Computed values

According to r2SCAN+rVV10, AcMgPbI (space group R-3m) has an energy separation between the two highest valence bands of 0.00 eV.
At the r2SCAN+rVV10 level, C8H10F3N3O3 (space group P-1) shows an energy separation between the two highest valence bands of 0.19 eV.
At the r2SCAN+rVV10 level, C20H16O2 (space group P-1) shows an energy separation between the two highest valence bands of 0.00 eV.
At the r2SCAN+rVV10 level, RbIBr (space group I4/mmm) shows an energy separation between the two highest valence bands of 0.00 eV.
According to r2SCAN+rVV10, Sr6P2NCl3 (space group C2/m) has an energy separation between the two highest valence bands of 0.09 eV.
According to r2SCAN+rVV10, Sn2GeTe3 (space group P-3m1) has an energy separation between the two highest valence bands of 1.06 eV.
At the r2SCAN+rVV10 level, Fr2AgBiBr6 (space group Fm-3m) shows an energy separation between the two highest valence bands of 0.58 eV.
According to r2SCAN meta-GGA, Li2GaH5 (space group I41/amd) has an energy separation between the two highest valence bands of 0.39 eV.
According to r2SCAN+rVV10, Cs2OsO2Cl4 (space group I4/mmm) has an energy separation between the two highest valence bands of 1.30 eV.
At the r2SCAN+rVV10 level, Ga2Te2Se (space group Imm2) shows an energy separation between the two highest valence bands of 0.25 eV.
At the r2SCAN+rVV10 level, CaAgSb (space group F-43m) shows an energy separation between the two highest valence bands of 0.00 eV.
At the r2SCAN+rVV10 level, C14H19NO5S (space group P21) shows an energy separation between the two highest valence bands of 0.00 eV.
According to r2SCAN meta-GGA, Tl2Sn2Si2O7 (space group P-3m1) has an energy separation between the two highest valence bands of 0.97 eV.
According to r2SCAN+rVV10, Ba2SiAs2 (space group P21/c) has an energy separation between the two highest valence bands of 0.39 eV.
According to r2SCAN meta-GGA, LaZrTa3O11 (space group C2) has an energy separation between the two highest valence bands of 0.00 eV.
At the r2SCAN meta-GGA level, Nb15MoO40F (space group C2) shows an energy separation between the two highest valence bands of 0.00 eV.
At the r2SCAN+rVV10 level, Cs2HgSiCl6 (space group Fm-3m) shows an energy separation between the two highest valence bands of 1.66 eV.
At the r2SCAN+rVV10 level, BaSnS2 (space group Pmn21) shows an energy separation between the two highest valence bands of 0.12 eV.
At the r2SCAN meta-GGA level, LiNd2HO3 (space group Immm) shows an energy separation between the two highest valence bands of 1.33 eV.
At the r2SCAN+rVV10 level, C17H14N2O2 (space group P-1) shows an energy separation between the two highest valence bands of 0.03 eV.
At the r2SCAN meta-GGA level, barium fluorozirconate (BaZrF6) (space group P21/c) shows an energy separation between the two highest valence bands of 0.00 eV.
According to r2SCAN+rVV10, C7H6FNS (space group P-1) has an energy separation between the two highest valence bands of 0.01 eV.
According to r2SCAN meta-GGA, Ra3OsO7 (space group P4/mbm) has an energy separation between the two highest valence bands of 0.00 eV.
According to r2SCAN+rVV10, Sn2As2Te5 (space group P-3m1) has an energy separation between the two highest valence bands of 0.38 eV.